Computed values

bare Mo(110) vs. amorphous Si₃N₄ (4.3 nm⁻² NH₂, 4.3 nm⁻² NH), initial uptake of MoCl5 after the inhibitor imidazole (100 Pa; a layer with a one-molecule gap in each cell wherever it stays), precursor at 10 Pa | transition-state theory on rev-vdW-DF2//r²SCAN+rVV10 (no better than guessing on published processes) (remark: this method missed its lab check on sticking probabilities; first steps on ideal surfaces, not a film's selectivity; one patch of a glass that a learned potential made; the slab has a lower form; this approach missed its lab check on selectivity; uptake on Mo(110) may be too high; uptake on Si3N4 is rough) | log10 of the ratio of the uptake rate on Mo(110) to that on Si₃N₄ at 250 °C: 0.0 | log10 of the ratio of the uptake rate on Mo(110) to that on Si₃N₄ at 400 °C: 0.5